DFT results

Crystal, Symmetry, Method, Result
Nb6ON, "R-3, rhombohedral", DFT (r2SCAN), volume 14.9 Å³/atom
LiTiCoSi, "F-43m, cubic", DFT (r2SCAN), shear modulus 116 GPa; Young's modulus 280 GPa